{"formula": "NbO2F", "sg": "Cc", "xc": "r2SCAN+rVV10", "V/N [Å³/atom]": 13.9}
{"formula": "TiCsI3", "sg": "#194", "xc": "r2SCAN+rVV10", "V/N [Å³/atom]": 38.9}